Calculated properties

Task: estimate the band alignment in G0W0 (on r2SCAN's bands) result for the (001) surface of PbInF7 (space group P-1).
Answer: G0W0 ionization potential 12.33 eV and G0W0 electron affinity of the most stable surface 7.30 eV